Relaxed structures from a DFT study of the aqueous cleavage of the Si-N bond of Si(OH)3-NHSiH3 (a cluster model of silicon nitride) by HF2⁻; no further explicit waters

They can include metastable forms and fragments. Learned potentials proposed many of the starting structures.

The reactants' complex (2 F, 8 H, 1 N, 3 O and 2 Si atoms, charge -1, singlet), relaxed in B3LYP-D4 in a continuum of water:
16
pbc="F F F"
O 1.016 0.519 -1.054
Si 1.013 -0.178 0.431
O 1.015 -1.815 0.351
O 2.387 0.253 1.227
N -0.327 0.451 1.284
Si -1.382 1.741 0.811
F -0.767 -2.646 -1.428
F -0.591 -0.768 -2.716
H 0.427 0.117 -1.742
H 0.343 -2.228 -0.248
H 3.222 -0.147 0.939
H -0.526 0.037 2.196
H -2.349 1.959 1.915
H -2.135 1.424 -0.431
H -0.642 3.006 0.562
H -0.703 -1.724 -2.099

The products' complex (2 F, 8 H, 1 N, 3 O and 2 Si atoms, charge -1, singlet), relaxed in B3LYP-D4 in a continuum of water:
16
pbc="F F F"
O 0.954 -2.435 1.888
Si 0.623 -1.83 0.35
O 1.532 -0.576 -0.267
O -0.601 -2.521 -0.58
N 0.504 2.07 -0.285
Si -1.169 1.956 -0.759
F 1.723 -2.963 -0.298
F -0.538 -0.712 1.043
H 0.449 -1.979 2.577
H 1.139 0.326 -0.17
H -1.453 -2.083 -0.445
H 1.146 2.467 -0.974
H -1.99 1.821 0.465
H -1.641 3.151 -1.514
H -1.356 0.779 -1.642
H 0.678 2.527 0.612

An intermediate (2 F, 8 H, 1 N, 3 O and 2 Si atoms, charge -1, singlet), relaxed in B3LYP-D4 in a continuum of water:
16
pbc="F F F"
O -1.348 0.287 1.675
Si 0.025 -0.396 0.973
O -0.936 -0.666 -0.525
O 0.25 -2.066 1.09
N 1.143 0.604 0.098
Si 1.086 1.01 -1.573
F 0.927 -0.159 2.454
F -3.067 0.239 -1.128
H -1.178 0.625 2.565
H -0.798 -1.527 -0.943
H 0.805 -2.317 1.841
H 1.908 1.009 0.634
H 2.263 1.883 -1.844
H 1.191 -0.158 -2.488
H -0.123 1.777 -1.977
H -2.15 -0.147 -0.851

An intermediate (2 F, 8 H, 1 N, 3 O and 2 Si atoms, charge -1, singlet), relaxed in B3LYP-D4 in a continuum of water:
16
pbc="F F F"
O -1.126 -0.678 -1.783
Si -1.011 0.423 -0.559
O -1.939 0.249 0.828
O 0.193 1.586 -0.618
N 0.339 -0.719 0.398
Si 1.634 0.084 1.331
F 0.828 -2.287 -1.723
F -2.167 1.461 -1.278
H -0.394 -1.372 -1.828
H -2.781 0.726 0.785
H -0.081 2.424 -1.017
H -0.199 -1.338 1.015
H 1.063 1.173 2.148
H 2.67 0.566 0.399
H 2.228 -0.933 2.233
H 0.741 -1.365 -0.331
